Relaxed structures from a DFT study of a Ga vacancy near the interface of Al2O3 on In0.5Ga0.5As(110)

They can include metastable forms and reference structures, such as a clean host or a free molecule. Learned potentials proposed many of the starting structures, and made any amorphous part.

A periodic cell (Al60As54Ga29H4In24O90, net moment 1 μB), relaxed in r2SCAN:
261
Lattice="11.849 0 0 0 12.4576 0 0.4713 -0.3127 30.4117" pbc="T T T"
As 1.6 4.109 0.136
As 1.574 8.223 0.189
As 7.332 8.283 0.158
As 1.571 12.404 0.319
As 7.801 4.177 0.423
Ga 3.039 6.178 0.481
Ga 9.047 1.929 0.637
Ga 8.875 6.488 0.658
Ga 8.905 10.061 0.71
Ga 2.677 10.281 0.847
As 7.691 12.306 0.778
Ga 2.688 2.063 0.862
H 8.488 12.321 2.067
In 0.162 4.121 2.351
In 0.221 8.214 2.442
In 6.016 8.196 2.445
In 6.064 4.154 2.467
In 0.104 12.343 2.505
As 10.431 2.022 2.639
As 4.396 2.104 2.609
As 4.38 6.152 2.572
As 10.386 6.197 2.57
As 4.357 10.238 2.619
As 10.383 10.23 2.65
In 5.791 12.386 2.671
As 1.627 4.093 4.574
As 7.588 4.075 4.607
Ga 8.965 6.153 4.64
As 1.678 8.193 4.624
As 7.557 8.207 4.59
As 1.663 12.368 4.629
Ga 2.998 2.026 4.686
Ga 8.933 1.992 4.653
Ga 3.061 6.126 4.655
Ga 3.007 10.28 4.7
Ga 8.921 10.279 4.661
As 7.534 12.371 4.657
As 10.283 1.972 6.724
In 5.991 4.049 6.709
In 11.885 4.046 6.671
As 4.37 6.106 6.742
As 10.283 6.123 6.73
In 5.965 8.186 6.694
In 11.876 8.197 6.664
As 4.381 10.281 6.74
As 10.285 10.285 6.717
In 11.891 12.366 6.695
As 4.361 1.989 6.753
In 5.967 12.372 6.764
Ga 2.966 1.974 8.818
As 1.574 4.027 8.807
As 7.563 4.016 8.801
Ga 2.964 6.086 8.786
Ga 8.911 6.098 8.817
As 1.615 8.185 8.753
As 7.549 8.181 8.787
Ga 2.965 10.267 8.77
Ga 8.903 10.269 8.781
As 1.601 12.353 8.803
As 7.573 12.365 8.818
Ga 9.001 1.967 8.872
As 4.332 6.073 10.849
In 11.865 8.167 10.831
As 4.349 10.257 10.809
As 10.278 10.265 10.826
In 5.935 -0.099 10.867
In 11.789 -0.017 10.855
As 4.334 1.972 10.898
In 11.776 3.894 10.891
In 5.991 4.019 10.913
As 10.282 6.081 10.887
In 5.923 8.153 10.855
As 10.056 1.938 11.08
Ga 8.829 10.213 12.823
Ga 2.969 6.038 12.908
Ga 8.871 6.041 12.938
As 1.643 8.151 12.883
Ga 2.99 10.244 12.859
As 1.593 12.32 12.926
Ga 2.977 1.935 12.988
As 1.569 3.975 12.989
As 7.572 3.982 12.983
As 7.493 8.121 12.957
As 7.467 12.251 12.98
As 10.231 10.208 14.802
In 11.693 -0.067 14.892
In 11.843 8.175 14.913
As 4.41 10.244 14.881
As 4.263 6.042 15.015
As 10.306 6.049 14.981
In 5.895 8.09 15.049
As 10.067 1.936 15.132
As 4.348 1.987 15.123
In 11.822 3.897 15.101
In 6.006 4.015 15.082
In 5.993 -0.101 15.19
Ga 2.846 10.175 16.745
Ga 2.566 6.396 16.793
Ga 8.913 9.983 16.844
As 1.557 -0.145 16.904
Ga 2.73 2.018 17.006
Ga 8.905 5.884 16.991
As 7.769 3.714 17.111
As 1.219 8.367 17.134
As 7.825 12.213 17.144
As 7.49 7.928 17.187
As 1.345 4.196 17.364
Ga 9.637 1.625 17.506
H 3.765 10.186 18.038
O 10.355 9.822 18.204
H 6.863 4.144 18.261
O 3.531 6.655 18.392
O 10.592 0.306 18.815
O 3.427 1.475 18.819
O 9.902 5.449 18.931
O 10.56 2.722 18.995
Al 11.148 11.16 18.995
Al 11.255 4.335 19.11
Al 2.23 0.141 19.226
O 4.651 4.243 19.259
O 5.271 9.088 19.543
Al 3.952 7.9 19.554
Al 7.085 8.457 19.628
Al 3.302 5.397 19.687
Al 9.799 9.077 19.733
O 8.101 9.893 19.661
O 0.896 11.152 19.685
Al 11.306 1.449 19.939
O 8.793 7.671 19.88
O 6.363 11.694 19.944
Al 3.944 2.724 19.967
O 5.959 2.381 20.197
O 3.335 11.417 20.234
O 1.199 1.251 20.286
O 2.523 3.827 20.349
Al 6.082 4.128 20.288
Al 8.936 6.036 20.297
O 2.472 8.585 20.333
Al 4.981 10.693 20.273
O 1.601 6.047 20.366
O 7.254 5.453 20.515
O 4.436 6.582 20.627
O 11.387 8.557 20.649
Al 2.047 10.249 20.586
Al 6.415 0.805 20.672
O 10.17 10.757 20.656
Al 8.185 11.251 20.707
O 11.506 4.272 20.933
Al 1.035 7.578 20.933
O 8.174 0.609 20.99
O 6.713 7.974 21.398
Al 1.437 4.599 21.535
O 10.77 1.24 21.644
Al 5.9 6.353 21.618
O 3.667 2.083 21.673
Al 1.961 1.836 21.791
O 5.395 4.484 21.913
O 9.756 6.024 21.933
Al 11.256 10.003 21.919
O 5.081 10.29 22.041
O 5.483 0.508 22.08
O 1.265 10.007 22.149
Al 9.096 1.474 22.181
Al 10.332 4.358 22.295
O 7.826 10.552 22.341
Al 6.516 9.309 22.524
O 1.152 3.103 22.647
O 8.907 3.213 22.551
O 0.599 7.085 22.68
O 2.539 5.326 22.815
O 1.524 0.5 22.957
Al 4.932 2.045 22.997
Al 10.667 7.224 22.998
Al 11.586 0.476 23.059
O 10.478 8.952 23.133
O 5.219 6.561 23.217
O 11.086 11.304 23.233
Al 4.87 11.69 23.199
Al 4.273 5.021 23.324
O 8.991 0.508 23.659
Al 2.045 9.699 23.714
O 11.219 4.47 23.78
O 2.922 8.186 23.785
O 6.555 2.049 23.909
Al 1.985 6.615 23.934
Al 8.031 11.443 23.904
O 4.188 0.756 24.109
O 4.345 3.44 24.093
Al 7.723 3.369 24.084
O 6.165 8.775 24.143
O 3.317 10.9 24.113
O 6.34 11.723 24.197
O 11.244 1.573 24.382
Al 0.542 3.011 24.372
Al 4.55 7.659 24.4
Al 2.449 0.605 24.482
O 7.118 4.85 24.605
O 10.21 6.809 24.645
Al 10.779 10.098 24.554
O 3.595 6.068 24.933
O 0.757 9.74 24.883
O 8.926 10.33 24.915
O 2.143 2.248 25.033
Al 9.564 1.302 25.226
Al 6.092 0.719 25.265
O 8.924 2.959 25.329
Al 11.303 5.402 25.31
O 0.952 6.467 25.431
Al 3.754 2.842 25.633
O 7.812 0.515 25.945
O 12.155 3.886 25.913
Al 6.6 8.567 25.861
Al 3.406 11.036 25.946
O 2.139 -0.188 26.024
O 7.583 7.085 26.062
O 4.869 8.218 26.104
Al 6.938 5.37 26.238
Al 9.334 7.101 26.163
O 5.074 1.82 26.337
O 10.829 10.368 26.328
O 4.995 11.506 26.311
Al 3.828 5.652 26.653
Al 0.705 9.995 26.747
O 3.045 4.032 26.795
O 10.239 5.703 26.778
O 2.578 9.734 26.804
Al 9.045 10.152 26.754
O 10.149 1.455 26.882
O 7.198 9.872 26.886
O 5.439 5.452 26.997
Al 9.055 3.1 27.138
Al 1.242 6.881 27.177
Al 1.375 3.716 27.327
O 9.508 8.437 27.293
O 7.795 4.358 27.45
O 2.966 7.008 27.464
Al 3.803 8.607 27.508
O 12.199 8.342 27.592
Al 7.995 0.388 27.719
Al 5.827 10.772 27.685
Al 1.817 0.352 27.79
O 0.993 1.997 27.829
O 0.543 11.499 27.94
O 0.786 5.34 27.983
O 9.141 11.505 27.963
Al 5.014 1.237 28.088
O 8.093 2.044 28.247
O 6.354 -0.081 28.288
O 3.438 0.594 28.276
Al 11.135 1.892 28.258
O 10.459 3.55 28.322
Al 10.895 5.261 28.37
O 4.81 9.614 28.47
Al 10.715 8.305 28.636
Al 6.992 3.373 28.811
Al 10.778 11.52 28.799
O 5.474 2.623 28.993
O 10.531 6.657 29.365
O 10.72 0.745 29.513
O 10.614 9.858 29.512
H 4.576 5.87 29.739

A periodic cell (Al60As54Ga29H4In24O90, charge -2, net moment 1 μB), relaxed in r2SCAN:
261
Lattice="11.849 0 0 0 12.4576 0 0.4713 -0.3127 30.4117" pbc="T T T"
As 1.627 4.113 0.127
As 1.588 8.233 0.183
As 7.345 8.27 0.155
As 1.6 12.42 0.307
As 7.798 4.16 0.419
Ga 3.059 6.193 0.474
Ga 9.049 1.912 0.639
Ga 8.883 6.465 0.652
Ga 8.92 10.039 0.713
Ga 2.705 10.289 0.826
As 7.697 12.291 0.779
Ga 2.725 2.076 0.855
H 8.498 12.305 2.066
In 0.186 4.135 2.347
In 0.235 8.23 2.442
In 6.031 8.216 2.447
In 6.073 4.175 2.479
In 0.127 12.362 2.496
As 10.447 2.038 2.622
As 4.412 2.123 2.611
As 4.39 6.176 2.567
As 10.4 6.208 2.557
As 10.401 10.249 2.643
As 4.37 10.259 2.607
In 5.807 12.406 2.69
Ga 8.951 2.032 4.647
As 1.637 4.132 4.571
As 7.601 4.116 4.607
Ga 8.982 6.192 4.635
As 1.684 8.233 4.624
As 7.575 8.249 4.582
As 1.673 12.407 4.624
As 7.549 -0.045 4.667
Ga 3.009 2.066 4.695
Ga 3.072 6.168 4.656
Ga 3.019 10.319 4.697
Ga 8.941 10.323 4.665
In 11.902 -0.029 6.704
As 10.29 2.032 6.711
In 5.998 4.109 6.72
In 11.898 4.103 6.684
As 4.386 6.174 6.727
As 10.295 6.183 6.716
In 5.981 8.253 6.694
In 11.887 8.262 6.682
As 4.392 10.345 6.728
As 10.292 10.348 6.717
In 5.986 -0.026 6.796
As 4.372 2.045 6.752
As 1.607 -0.025 8.804
Ga 2.987 2.047 8.838
As 1.608 4.114 8.797
As 7.568 4.098 8.801
Ga 2.978 6.181 8.781
Ga 8.909 6.187 8.803
As 1.624 8.275 8.763
As 7.555 8.274 8.782
Ga 2.981 10.358 8.777
Ga 8.906 10.374 8.796
As 7.556 -0.007 8.86
Ga 9.005 2.043 8.87
As 4.334 6.171 10.837
As 10.308 6.184 10.837
In 11.848 8.306 10.841
As 4.356 10.376 10.805
As 10.252 10.382 10.847
In 11.773 0.093 10.854
As 4.354 2.028 10.907
In 11.807 3.995 10.876
In 5.975 4.098 10.916
In 5.915 8.262 10.857
In 6.008 -0.035 11.035
As 10.08 2.069 11.051
Ga 8.732 10.437 12.843
As 1.572 0.003 12.925
Ga 2.924 6.184 12.878
Ga 8.878 6.186 12.866
As 1.619 8.303 12.89
As 7.501 8.258 12.934
Ga 2.987 10.392 12.86
As 7.713 0.19 12.967
Ga 2.998 2.055 13.01
As 1.572 4.1 12.989
As 7.553 4.137 12.985
As 10.186 10.348 14.816
As 4.457 10.475 14.834
In 11.643 0.069 14.879
As 10.333 6.189 14.891
As 4.214 6.178 14.959
In 5.806 8.262 14.96
In 11.835 8.357 14.951
As 4.415 2.034 15.108
In 11.846 4.009 15.131
In 5.939 4.159 15.056
In 6.264 0.033 15.157
As 10.068 2.125 15.185
Ga 8.647 6.191 16.615
Ga 2.936 10.286 16.703
Ga 2.556 6.438 16.786
As 1.566 -0.086 16.86
Ga 8.842 10.268 16.861
Ga 2.782 2.028 16.976
As 7.403 8.23 17.084
As 1.302 8.47 17.144
As 7.334 4.297 17.315
Ga 9.726 1.364 17.448
As 1.384 4.209 17.39
As 7.704 -0.065 17.458
H 6.297 5.318 17.768
H 3.866 10.395 17.995
O 10.302 9.767 18.201
O 3.521 6.601 18.404
O 10.684 0.202 18.79
O 3.44 1.412 18.816
O 10.589 2.617 18.985
Al 11.138 11.041 19.03
Al 11.268 4.229 19.139
O 9.977 5.34 19.088
Al 2.239 0.077 19.189
O 4.631 4.167 19.249
Al 3.921 7.806 19.601
Al 7.047 8.391 19.601
O 5.216 9.007 19.575
O 0.913 11.056 19.633
Al 3.273 5.304 19.658
Al 9.75 8.973 19.7
O 8.088 9.794 19.727
O 8.724 7.56 19.788
Al 11.333 1.363 19.928
Al 3.954 2.646 19.969
O 6.344 11.564 20.068
O 5.95 2.314 20.18
Al 6.088 4.061 20.238
O 1.218 1.154 20.299
Al 8.93 5.951 20.293
Al 4.939 10.604 20.312
O 3.315 11.353 20.278
O 2.526 3.74 20.368
O 1.595 5.965 20.382
O 2.449 8.507 20.372
Al 6.425 0.738 20.635
O 7.239 5.383 20.57
O 4.42 6.478 20.646
Al 2.027 10.181 20.588
O 11.337 8.459 20.661
O 10.171 10.687 20.661
Al 8.143 11.188 20.709
Al 1.001 7.491 20.928
O 8.179 0.542 20.992
O 11.553 4.144 20.977
O 6.689 7.908 21.397
Al 1.447 4.508 21.549
O 10.785 1.151 21.64
Al 5.903 6.269 21.617
O 3.677 1.993 21.671
Al 1.976 1.746 21.794
O 5.376 4.364 21.908
Al 11.22 9.924 21.924
O 9.753 5.966 21.955
O 5.544 0.488 22.102
O 1.229 9.951 22.148
O 5.06 10.229 22.097
Al 9.113 1.405 22.166
Al 10.354 4.301 22.286
O 7.82 10.484 22.366
O 8.935 3.147 22.549
Al 6.509 9.241 22.526
O 1.202 3.013 22.682
O 0.595 7.035 22.693
O 2.529 5.264 22.826
O 1.53 0.414 22.966
Al 4.954 2.025 22.971
Al 10.66 7.158 23.003
Al 11.597 0.399 23.057
O 5.223 6.474 23.222
O 10.462 8.884 23.158
O 11.069 11.236 23.247
Al 4.902 11.67 23.207
Al 4.262 4.945 23.3
O 8.989 0.457 23.662
Al 2.034 9.65 23.702
O 11.234 4.395 23.784
O 2.927 8.141 23.789
O 6.581 2.042 23.915
Al 1.983 6.564 23.933
Al 8.039 11.384 23.904
O 4.209 0.722 24.104
Al 7.778 3.338 24.063
O 4.344 3.386 24.106
O 3.276 10.884 24.118
O 6.168 8.699 24.151
O 6.356 11.699 24.237
O 11.256 1.498 24.383
Al 0.563 2.927 24.38
Al 4.553 7.586 24.4
Al 2.474 0.497 24.482
O 7.18 4.817 24.593
Al 10.778 10.035 24.567
O 10.219 6.738 24.656
O 3.584 6.019 24.934
O 0.758 9.678 24.89
O 8.926 10.282 24.935
O 2.151 2.144 25.056
Al 6.168 0.755 25.221
Al 9.585 1.249 25.221
O 8.955 2.912 25.328
Al 11.311 5.327 25.309
O 0.954 6.402 25.435
Al 3.756 2.752 25.628
O 12.171 3.814 25.917
Al 6.599 8.499 25.869
O 2.135 -0.267 26.045
O 7.84 0.498 25.955
Al 3.381 10.94 25.955
O 7.589 7.023 26.079
O 4.873 8.137 26.116
Al 6.953 5.304 26.227
Al 9.341 7.029 26.169
O 5.103 1.749 26.332
O 10.831 10.295 26.343
O 4.964 11.343 26.341
Al 3.833 5.579 26.641
O 3.057 3.956 26.791
O 10.244 5.628 26.784
O 2.569 9.637 26.822
Al 0.708 9.922 26.756
Al 9.045 10.082 26.765
O 10.17 1.403 26.882
O 7.204 9.792 26.906
O 5.447 5.366 26.972
Al 9.071 3.034 27.139
Al 1.251 6.814 27.175
Al 1.39 3.649 27.332
O 9.513 8.366 27.3
O 7.802 4.285 27.443
O 2.974 6.925 27.474
Al 3.811 8.525 27.525
O 12.2 8.268 27.597
Al 7.997 0.325 27.723
Al 5.821 10.678 27.704
Al 1.827 0.286 27.803
O 1.006 1.935 27.846
O 0.551 11.427 27.95
O 0.792 5.275 27.983
O 9.144 11.446 27.962
Al 5.033 1.163 28.076
O 6.359 -0.16 28.278
O 3.452 0.547 28.263
Al 11.147 1.83 28.263
O 8.112 1.979 28.262
O 10.468 3.487 28.334
Al 10.905 5.196 28.375
O 4.822 9.51 28.511
Al 10.72 8.245 28.64
Al 7.005 3.31 28.81
Al 10.783 11.462 28.793
O 5.493 2.548 28.988
O 10.54 6.597 29.366
O 10.731 0.681 29.51
O 10.621 9.803 29.507
H 4.597 5.884 29.73

A periodic cell (Al60As54Ga29H4In24O90, charge +1), relaxed in r2SCAN:
261
Lattice="11.849 0 0 0 12.4576 0 0.4713 -0.3127 30.4117" pbc="T T T"
As 1.674 4.133 0.132
As 1.647 8.231 0.183
As 7.368 8.279 0.185
As 1.652 12.429 0.303
As 7.831 4.166 0.433
Ga 3.115 6.193 0.482
Ga 9.08 1.92 0.622
Ga 8.911 6.478 0.663
Ga 8.946 10.05 0.727
Ga 2.777 2.095 0.841
Ga 2.755 10.294 0.812
As 7.741 12.296 0.803
H 8.551 12.318 2.083
In 0.248 4.136 2.341
In 0.302 8.218 2.434
In 6.131 4.163 2.489
In 6.076 8.207 2.472
In 0.193 12.344 2.488
As 10.516 2.027 2.592
As 4.476 2.111 2.605
As 4.453 6.161 2.582
As 10.459 6.202 2.558
As 4.42 10.245 2.62
As 10.465 10.235 2.641
In 5.853 12.387 2.687
Ga 9.01 1.995 4.567
As 1.723 4.102 4.565
As 7.687 4.089 4.614
Ga 9.059 6.171 4.628
As 1.769 8.2 4.624
As 7.648 8.219 4.597
As 1.758 12.377 4.62
Ga 3.091 2.035 4.672
Ga 3.157 6.137 4.661
Ga 3.101 10.287 4.71
Ga 9.017 10.285 4.652
As 7.623 12.372 4.664
As 10.441 1.98 6.606
As 4.479 1.994 6.732
In 0.165 4.1 6.669
In 6.075 4.07 6.695
As 10.387 6.142 6.72
In 0.146 8.212 6.676
In 6.097 8.201 6.721
As 10.388 10.291 6.709
In 0.175 12.331 6.7
As 4.474 6.136 6.754
As 4.471 10.274 6.78
In 6.051 12.362 6.761
Ga 8.796 1.979 8.365
As 1.708 -0.086 8.817
Ga 3.066 1.987 8.76
As 1.681 4.029 8.804
As 7.662 4.061 8.841
Ga 3.066 6.098 8.8
Ga 9.085 6.127 8.83
As 1.713 8.196 8.784
As 7.706 8.206 8.814
Ga 3.074 10.285 8.836
Ga 9.088 10.287 8.807
As 7.669 12.353 8.872
In 11.899 0.395 10.846
In 11.872 3.483 10.843
As 4.485 6.077 10.825
In 11.929 8.184 10.848
In 6.021 -0.038 10.944
As 4.366 1.957 10.901
In 6.03 3.95 10.922
As 10.446 5.892 10.889
In 6.059 8.17 10.863
As 4.496 10.273 10.868
As 10.449 10.47 10.853
Ga 3.071 6.061 12.838
Ga 8.94 10.316 12.818
As 1.714 -0.124 12.89
As 1.694 3.982 12.898
Ga 8.984 6.025 12.902
As 1.741 8.168 12.872
As 7.636 8.151 12.943
Ga 3.113 10.26 12.915
As 9.04 1.921 12.993
As 7.509 -0.078 13.128
Ga 3.075 1.941 13.056
As 7.543 3.954 13.108
In 11.814 8.166 14.794
As 10.249 10.223 14.839
In 11.878 12.241 14.878
In 12.011 4.036 15.01
As 10.327 6.033 14.959
As 4.337 6.094 14.961
In 6.005 8.129 15.04
As 4.462 10.253 15.021
As 10.413 1.941 15.068
As 4.414 1.931 15.183
In 5.942 4.023 15.259
In 6.113 -0.098 15.433
Ga 2.536 6.341 16.654
Ga 2.738 9.946 16.767
Ga 8.928 10.225 16.919
Ga 2.78 1.959 17.032
As 7.914 3.786 17.04
Ga 8.992 5.993 17.044
As 1.635 12.231 16.965
As 1.055 8.199 17.075
As 7.565 8.038 17.182
As 1.455 4.155 17.301
Ga 9.575 1.698 17.429
As 7.795 -0.093 17.46
H 3.484 9.523 18.188
O 3.53 6.665 18.251
O 10.346 10.014 18.279
H 7.181 3.924 18.359
O 10.778 2.848 18.486
O 3.391 1.475 18.904
O 9.954 5.562 18.857
O 10.474 0.52 19.004
O 4.966 4.125 19.111
Al 11.328 4.468 19.119
Al 10.997 11.371 19.198
Al 2.107 0.158 19.319
Al 3.804 5.379 19.401
Al 3.847 8.003 19.381
Al 7.051 8.491 19.634
O 5.244 9.108 19.581
Al 9.75 9.141 19.728
O 8.067 9.916 19.683
O 0.795 11.217 19.769
O 8.773 7.7 19.863
Al 11.167 1.857 19.984
Al 4.007 2.747 19.976
O 6.28 11.618 20.092
O 2.775 4.158 20.212
O 3.23 11.288 20.211
O 1.105 1.396 20.275
Al 8.987 6.068 20.259
O 2.273 8.392 20.295
O 5.921 2.352 20.411
Al 6.229 4.073 20.37
O 0.677 5.724 20.39
O 4.539 6.649 20.419
Al 4.891 10.647 20.389
O 7.335 5.438 20.518
Al 1.903 10.124 20.537
O 11.285 8.583 20.665
Al 6.313 0.732 20.777
O 10.941 3.635 20.76
O 10.083 10.795 20.756
Al 8.099 11.246 20.763
Al 0.784 7.425 20.869
O 8.049 0.582 21.105
O 6.728 7.994 21.406
Al 1.653 4.659 21.485
Al 5.894 6.404 21.563
O 10.666 1.212 21.682
O 3.543 2.196 21.662
Al 1.858 1.827 21.805
O 5.393 4.585 21.864
O 9.82 5.972 21.873
Al 11.189 9.994 21.972
O 5.228 0.449 22.083
O 4.984 10.219 22.142
Al 9.012 1.45 22.241
O 1.202 9.998 22.155
Al 10.206 4.245 22.255
O 7.764 10.532 22.398
O 1.14 3.244 22.522
O 8.745 3.183 22.615
Al 6.475 9.288 22.568
O 2.615 5.49 22.704
O 0.566 7.113 22.691
O 1.42 0.536 22.962
Al 4.812 2.015 22.994
Al 10.628 7.194 23
Al 11.472 0.456 23.062
O 5.168 6.659 23.142
O 10.422 8.923 23.175
Al 4.315 5.082 23.323
O 11.041 11.278 23.302
Al 4.758 11.648 23.262
O 8.94 0.476 23.717
O 11.134 4.429 23.729
Al 1.963 9.707 23.724
O 2.886 8.227 23.838
O 6.45 2.01 23.883
Al 1.957 6.666 23.907
O 4.274 3.464 24.033
Al 7.958 11.425 23.957
Al 7.596 3.345 24.115
O 3.199 10.946 24.144
O 4.09 0.784 24.168
O 6.147 8.77 24.196
O 6.26 11.734 24.203
Al 0.47 3.038 24.306
O 11.181 1.602 24.364
Al 4.525 7.696 24.404
Al 2.347 0.599 24.494
O 10.127 6.757 24.626
Al 10.714 10.073 24.602
O 6.915 4.797 24.652
O 3.603 6.066 24.904
O 0.692 9.718 24.917
O 2.063 2.277 24.959
O 8.861 10.308 24.963
Al 9.51 1.32 25.232
Al 6.016 0.722 25.275
Al 11.235 5.379 25.268
O 8.822 2.961 25.352
O 0.908 6.44 25.389
Al 3.698 2.834 25.572
O 12.09 3.881 25.867
Al 6.553 8.547 25.914
O 7.725 0.514 25.966
Al 3.321 11.064 25.985
O 2.055 -0.158 26.051
O 7.525 7.051 26.081
O 4.817 8.219 26.13
Al 9.275 7.074 26.161
O 5.024 1.852 26.342
Al 6.85 5.353 26.288
O 4.927 11.501 26.321
O 10.771 10.358 26.379
Al 3.784 5.652 26.637
O 2.996 4.029 26.735
O 10.201 5.69 26.767
O 2.517 9.748 26.834
Al 0.652 9.984 26.774
Al 8.981 10.138 26.792
O 10.095 1.456 26.88
O 7.135 9.859 26.937
O 5.373 5.479 27.083
Al 1.185 6.858 27.139
Al 8.987 3.092 27.157
Al 1.328 3.709 27.259
O 9.45 8.409 27.294
O 2.902 7.001 27.435
O 7.734 4.35 27.485
Al 3.737 8.604 27.524
O 12.151 8.314 27.588
Al 7.919 0.38 27.733
Al 5.753 10.773 27.705
Al 1.762 0.362 27.821
O 0.949 2.014 27.822
O 0.749 5.312 27.954
O 0.499 11.5 27.965
O 9.076 11.507 27.986
Al 4.964 1.259 28.09
Al 11.091 1.895 28.242
O 6.282 -0.08 28.306
O 3.393 0.607 28.26
O 8.044 2.031 28.275
O 10.406 3.544 28.32
Al 10.863 5.245 28.353
O 4.735 9.618 28.499
Al 10.668 8.286 28.625
Al 10.725 11.515 28.786
Al 6.953 3.363 28.855
O 5.431 2.616 29.039
O 10.518 6.638 29.362
O 10.7 0.746 29.504
O 10.588 9.846 29.496
H 4.671 5.892 29.762
